When Li₆Ni₂CuN₃ [P3̄1m] is calculated with r²SCAN+DMFT at 600 K with a fixed double counting, paramagnetic, the band gap of the paramagnetic state from DMFT is 0.0 eV, the maximum instantaneous local moment along a single axis (DMFT) is 1.06 μ_B and the maximum persistent local magnetic moment along one axis in the paramagnetic state (DMFT) is 0.23 μ_B.